Calculated properties

crystal  system  functional  remark  base-10 logarithm of the reverse rate constant (s⁻¹) including zero-point energy at 125 °C  base-10 logarithm of the reverse rate constant (s⁻¹) including zero-point energy at 400 °C
Si dangling bond back-bonded to three Si atoms near the SiO2/Si(001) interface (model 3)  0.8 Å into the Si from interface 2, total charge +1, reaction: Si-H + H in a bond of the channel → bare Si + H2  r2SCAN + transition-state theory with a kT/h prefactor  one path at one site in one model; the H2 is bound to the site; the same calculation in HSE06 missed its lab check  9.4  11.1